Q: What does HSE06 hybrid DFT give for Al4SiO8 (space group C2/m, #12)?
A: The calculated band gap Eg is 6.63 eV.
Experimentally, Al4SiO8 (mullite, Pbam) has a band gap of 7.7 eV (single crystal, electron energy loss).

Q: What does r2SCAN meta-GGA give for TaW10Mo3As (space group P3m1, #156)?
A: The elongation of the crystal's equilibrium form is 1, the flatness of the equilibrium crystal habit is 1.54, the relative area of the most exposed facet family in the Wulff construction is 41 %, the weighted surface energy γ̄ (Wulff shape) is 2.66 J/m^2, the formation energy of a 5-nanometer particle is 0.354 eV per atom and the equilibrium morphology sphericity is 0.88.